Computed values

Crystal; Symmetry; System; Method; Result
La2YSb2; P4/mbm; -; GGA-PBEsol; "lattice constant a 8.316 Å; lattice constant c 4.381 Å; density 6.690 g/cm³; mean distance to the nearest neighbour 3.171 Å; shortest distance between two atoms 3.166 Å"
cubic Hf₆Zr₂N; Fm-3m; (1 1 1) surface plane, 20.6 Å film; GGA-PBEsol; work function 4.51 eV